Calculated properties

Cd3ZnTe4 (I-42m) by r2SCAN+rVV10 -> mn* parallel to the (001) plane 0.10 m0, electron effective mass along [001] 0.11 m0
monoclinic MnP2RbS7 (C2, No. 5) by r2SCAN+rVV10 -> plasma energy 0.54 eV, root-mean-square Fermi velocity 1.64 ×10⁵ m/s, λ × ρ0 290 ×10⁻¹⁶ Ω m², minimum unscreened plasma frequency 0.27 eV, largest intraband plasma frequency 0.64 eV, product of bulk resistivity and mean free path (ρ0λ) along the optimal axis 212 ×10⁻¹⁶ Ω m²
orthorhombic AsMgRu (Pnma, No. 62) by r2SCAN -> shear modulus μ 53.8 GPa, tensile modulus 143 GPa, ν 0.33, density 6.89 g/cm^3, bulk modulus (K) 136 GPa, universal anisotropy index (5G_V/GR + KV/KR − 6) 0.45
tetragonal Nb5Rh2V (P-4m2, No. 115) by r2SCAN -> local magnetic moment on V 0.69 Bohr magnetons
Pb2ZnF6 (P42/ncm) by r2SCAN shifted to the HSE06 gap + spin-orbit coupling -> energy at which direct absorption first reaches 1 per micrometre 6.25 eV, calculated blueshift of the absorption onset from the bandgap 0.72 eV, energy at which direct absorption first reaches 10 per micrometre 6.53 eV, α_dir(589 nm) 0.00 per μm, ideal solar conversion efficiency of a 0.5 micron thick PV cell without phonon-assisted absorption 0.0 %
tetragonal gadolinium dicarbide (I4/mmm, No. 139) by r2SCAN -> volume per atom 14.5 Å³ per atom
tetragonal Hf2Ni (I4/mcm, No. 140) by r2SCAN -> Hf 5d electron count per atom (filled states) 3.1, EF-referenced center of mass of the occupied Hf 5d partial DOS -1.76 eV, Ni 3d electron count per atom (filled states) 8.8, EF-referenced center of mass of the occupied Ni 3d partial DOS -2.45 eV
KNaVO3 (C2/c) by r2SCAN+U -> μ0M 0.14 T